Simulation summary

transition-state theory on optB88-vdW//r2SCAN+rVV10 (no better than guessing on published processes) predicts that the initial uptake of MoF6 with no inhibitor on bare NiSi(010), in the setting Pnma, whose b is the shortest axis versus amorphous Si3N4 with 4.3 NH2 and 4.3 NH per nm² (P_prec = 10 Pa) (remark: r2SCAN+rVV10 missed its lab check on sticking probabilities; first steps on ideal surfaces, not a film's selectivity; one patch of a glass that a learned potential made; the slab has a lower form; this approach missed its lab check on selectivity; uptake on NiSi(010) may be too high) has a log₁₀ of the uptake-rate ratio of NiSi(010) to Si3N4 at 250 °C of 0.5 and a log₁₀ of the uptake-rate ratio of NiSi(010) to Si3N4 at 400 °C of 1.8.